trigonal PtAs (space group No. 164) by r2SCAN with spin-orbit coupling -> signed inversion gap at the r2SCAN level (positive if normal, negative if inverted) -3.46 eV
Sc2CO (space group R-3m) by r2SCAN with spin-orbit coupling -> signed inversion gap at the r2SCAN level (positive if normal, negative if inverted) 0.47 eV
rhombohedral InScTe3 (space group No. 160) by r2SCAN with spin-orbit coupling -> signed inversion gap at the r2SCAN level (positive if normal, negative if inverted) 0.82 eV
Ga2SnTe (space group I-42d) by r2SCAN with spin-orbit coupling -> signed inversion gap at the r2SCAN level (positive if normal, negative if inverted) 0.21 eV
LaMgSnH (space group P4/nmm) by r2SCAN with spin-orbit coupling -> signed inversion gap at the r2SCAN level (positive if normal, negative if inverted) -0.21 eV
zinc-blende BiGa by r2SCAN with spin-orbit coupling -> signed inversion gap at the r2SCAN level (positive if normal, negative if inverted) -2.05 eV
In8SbAs7 (space group F-43m) by r2SCAN with spin-orbit coupling -> signed inversion gap at the r2SCAN level (positive if normal, negative if inverted) -0.17 eV
Y2GeBr2 (space group R-3m) by r2SCAN with spin-orbit coupling -> signed inversion gap at the r2SCAN level (positive if normal, negative if inverted) 0.81 eV
Sb3Se2S (space group P-3m1) by r2SCAN with spin-orbit coupling -> signed inversion gap at the r2SCAN level (positive if normal, negative if inverted) -0.38 eV
Ag2HfTe3 (space group C2/m) by r2SCAN with spin-orbit coupling -> signed inversion gap at the r2SCAN level (positive if normal, negative if inverted) 0.74 eV
orthorhombic ZrAsTe (space group No. 71) by r2SCAN with spin-orbit coupling -> signed inversion gap at the r2SCAN level (positive if normal, negative if inverted) -1.83 eV
tetragonal Ga2Te5 (space group No. 87) by r2SCAN with spin-orbit coupling -> signed inversion gap at the r2SCAN level (positive if normal, negative if inverted) 1.69 eV
SnGe (space group F-43m) by r2SCAN with spin-orbit coupling -> signed inversion gap at the r2SCAN level (positive if normal, negative if inverted) -0.53 eV
tetragonal SnHg2SiAs4 (space group No. 82) by r2SCAN with spin-orbit coupling -> signed inversion gap at the r2SCAN level (positive if normal, negative if inverted) -0.37 eV
tetragonal In5AgTe4S4 (space group No. 111) by r2SCAN with spin-orbit coupling -> signed inversion gap at the r2SCAN level (positive if normal, negative if inverted) 0.61 eV
α-Ta2C (space group P-3m1) by r2SCAN with spin-orbit coupling -> signed inversion gap at the r2SCAN level (positive if normal, negative if inverted) -2.17 eV